Calculations on the reaction GaCl2* → GaCl* + Cl* (decomposition of an adsorbed fragment; the group's Cl moves to a surface Si atom that is three or more bonds from its site, and its Ga atom bonds to a surface Si atom that is two bonds from its site) at the two atoms of one dimer (Si-GaCl2 and Si-Cl) on otherwise clean Si(001)-2×1 (2.36 nm² cell) with r²SCAN+rVV10 (remark: the reference surface isn't in its lowest form) yield a zero-point correction to the activation barrier (from an intermediate) of -0.01 eV. With r²SCAN+rVV10, we obtain for the reaction N-SiCl3* + H → N-SiCl2* + HCl (ligand's removal by a hydrogen atom; following N-H* + SiCl4 → N-SiCl3* + HCl; the grafted Si is bonded to one NH of the surface) on β-Si3N4(0001) surface with 6.0 NH2/nm² and 6.0 NH/nm² (1.50 nm² cell) a ΔZPE‡ (transition state minus adsorbed state) of 0.03 eV, a ΔE_ZPE of the TS with respect to the separated reactants of 0.06 eV, a ZPE correction to the adsorption energy of the unreacted adsorbed state of 0.04 eV and a zero-point energy correction to the reaction energy from the separated reactants to the separated products of 0.12 eV. With r²SCAN+rVV10, we obtain for the etch step (*O)3Si(OH) + H2O(g) → (*O)2Si(OH)2 + *OH (H2O breaking the Si-O back bond) on hydroxylated low-cristobalite SiO2(101) with 4.9 non-geminal silanols per nm² (1.63 nm² cell) a zero-point energy correction to the activation barrier, relative to the adsorbed state of -0.09 eV, a ZPVE correction to the saddle-point energy relative to isolated reactants of 0.02 eV, a ZPE correction to the adsorption energy before reaction of 0.11 eV and a zero-point energy correction to the reaction energy, from separated reactants to product of 0.11 eV. Calculations on the reaction H2Se(g) → SeH* + H* (dissociative adsorption) at two bonded surface atoms (bare Ge and bare Ge) on otherwise H-covered Ge(110) (1.36 nm² cell) with r²SCAN+rVV10 yield a ΔZPE‡ (transition state minus adsorbed state) of -0.08 eV, a ΔE_ZPE of the TS with respect to the separated reactants of -0.01 eV, a ZPE correction to the adsorption energy of the unreacted adsorbed state of 0.06 eV and a zero-point energy correction to the reaction energy from the separated reactants to the product of 0.06 eV.